Calculated properties

Within r2SCAN meta-GGA, a Ga atom (with a share of the trapped electrons; neighbours O at 1.92, 1.97 and 1.98 Å; nearest metal Ga at 2.60 Å; 2.16 Å from the defect) at an O vacancy holding one H (charge -1; as H on metal; the missing O was bonded to 1 In, 1 Ga and 1 Zn; nearest metals Zn at 2.0 Å, In at 2.1 Å, Ga at 2.2 Å, Ga at 2.6 Å and Ga at 2.9 Å) in am-InGaZnO4 (remark: such values missed their lab check; a learned potential made the glass; it may ionize in a larger cell; metals trap two of the electrons, and in HSE06 such forms are almost never as stable as charge +1) is found to have a ⁷¹Ga quadrupole coupling constant (C_Q) of -26.2 MHz and a ηQ of 0.69.